{"compound": "baddeleyite (zirconium dioxide)", "system": "N-on-O substitution next to a Mg-on-Zr substitution, charge +2, spin 1/2, on the O site with 3 Zr at a mean 2.09 Å, about C1 symmetry, nucleus: O with 1 N at 1.31 Å and 2 Zr at 2.17 to 2.47 Å, 1.31 Å from the atom with the most spin", "method": "r2SCAN on HSE06 geometries", "remark": "in a test radical the isotropic part was over 25% off the all-electron value", "isotropic ¹⁷O hyperfine coupling a [MHz]": -31.4, "axial ¹⁷O hyperfine coupling b (A∥ = a + 2b) [MHz]": -37.3}
{"compound": "alpha-Al2O3", "space_group": "R-3c", "system": "C on O's site next to Y on Al's site, charge 0, spin 1, about C1 symmetry, nucleus: O with 3 Al at 1.83 to 2.02 Å and 1 Y at 2.26 Å, 2.69 Å from the atom with the most spin", "method": "r2SCAN on HSE06 geometries", "remark": "in a test radical the isotropic part was over 25% off the all-electron value", "isotropic ¹⁷O hyperfine coupling a [MHz]": -13.8, "axial ¹⁷O hyperfine coupling b (A∥ = a + 2b) [MHz]": -4.68}
{"compound": "monoclinic hafnia", "space_group": "P2₁/c", "system": "Sn-on-Hf substitution next to a S-on-O substitution, charge -1, spin 1/2, on the O site with 3 Hf at a mean 2.08 Å, about C1 symmetry, nucleus: O with 3 Hf at 2.07 to 2.12 Å, 5.01 Å from the atom with the most spin", "method": "DD-PBE0 on HSE06 geometries", "remark": "this charge is never the stable one", "isotropic ¹⁷O hyperfine coupling a [MHz]": -11.3, "axial ¹⁷O hyperfine coupling b (A∥ = a + 2b) [MHz]": -3.54, "net spin on the atom (in its Voronoi cell) [electrons]": 0.026}
{"compound": "HZO (HfZrO₄)", "space_group": "Pc", "system": "F-on-O substitution next to a C-on-O substitution, polar orthorhombic phase, Hf and Zr in alternate (001) planes, charge -2, spin 1/2, on the O site with 1 Hf and 2 Zr at a mean 2.11 Å and the O site with 2 Hf and 2 Zr at a mean 2.19 Å, about C1 symmetry, nucleus: O with 2 Zr at 2.01 to 2.20 Å and 1 Hf at 2.08 Å, 2.2 Å from the atom with the most spin", "method": "DFT-HSE06", "isotropic ¹⁷O hyperfine coupling a [MHz]": -5.72, "axial ¹⁷O hyperfine coupling b (A∥ = a + 2b) [MHz]": -3.93, "quadrupole coupling eQVzz/h of ¹⁷O [MHz]": 1.96, "field-gradient asymmetry η": 0.40, "net spin on the atom (in its Voronoi cell) [electrons]": 0.058, "net s spin on the atom (in its PAW sphere) [electrons]": 0.001}
{"compound": "monoclinic gallium(III) oxide", "system": "Sn-on-Ga substitution next to a Fe-on-Ga substitution, charge +1, spin 5/2, on the Ga site with 6 O at a mean 2.00 Å and the Ga site with 6 O at a mean 2.00 Å, about C1 symmetry, nucleus: O with 3 Ga at 1.87 to 2.08 Å and 1 Fe at 2.12 Å, 2.12 Å from the atom with the most spin", "method": "DD-PBE0 on HSE06 geometries", "isotropic ¹⁷O hyperfine coupling a [MHz]": -9.44, "axial ¹⁷O hyperfine coupling b (A∥ = a + 2b) [MHz]": -2.62, "quadrupole coupling eQVzz/h of ¹⁷O [MHz]": -2.48, "net spin on the atom (in its Voronoi cell) [electrons]": 0.072}